Calculated properties

Crystal & Symmetry & Theory & d ln μ/d ln V of the magnetic moment μ & Inverse volume compressibility [GPa] \\
\hline
CrTaSe4 & P2/m & r2SCAN+rVV10 & 0.18 & 29.8 \\